First-principles data

r2SCAN gives Au6AgPd5 (Cmmm) a worst-axis ρ_0λ of 17.6 ×10⁻¹⁶ Ω m².
r2SCAN predicts that Au2CuPd3 (Cmmm) has a worst-axis ρ_0λ of 12.8 ×10⁻¹⁶ Ω m².
r²SCAN+rVV10 gives ammonium hexafluorotitanate (P-3m1) an electron band mass of 30.00 m_e.
r2SCAN gives Sc2YN (R-3m) a rigidity modulus of 36.5 GPa, an E of 94.6 GPa, a Poisson's ratio of 0.30, a theoretical density of 4.03 g/cm3, a bulk modulus of 76.4 GPa and a universal anisotropic index of 2.4.
r2SCAN gives La3BC2Br2 (Pnma) a worst-axis ρ_0λ of 784 ×10⁻¹⁶ Ω m².
r²SCAN shifted to the HSE06 gap + spin-orbit coupling predicts that SnBi3K3O8 (R-3m) has an ordinary-ray index of refraction at a wavelength of 589 nm of 2.39 and a refractive index n_c at 589 nm of 2.12.
r²SCAN shifted to the HSE06 gap + spin-orbit coupling predicts that Pb2CaI6 (R-3m) has an ordinary-ray index of refraction at a wavelength of 589 nm of 2.75 and a refractive index n_c at 589 nm of 2.56.
r2SCAN gives Sn4Cu3PtCa2 (P-4m2) a density of states at the Fermi energy including spin-orbit interaction of 0.41 per eV per atom.